crystal & method & valence band step from the substrate to the film [eV] & conduction band step from the substrate to the film [eV] \\
\hline
Fm$\bar{3}$m SrTe(100)/4H SiC(11$\bar{2}$0) junction & r2SCAN+rVV10 with HSE06 band edges & 0.953 & 0.00897 \\
Fm$\bar{3}$m NaCl(100)/Fd$\bar{3}$m Si(111) junction, coincidence cell 4 & r2SCAN+rVV10 with HSE06 band edges & -4.24 & 1.33 \\